Compound	System	experimental value	Theory	Remark	Surface energy [J/m^2]
(111) fcc silver surface	7.0 Å film	Ag (Fm-3m): mean surface energy = 1.1 J/m²	PBE	doubtful: it includes the strain energy of another functional's geometry	0.70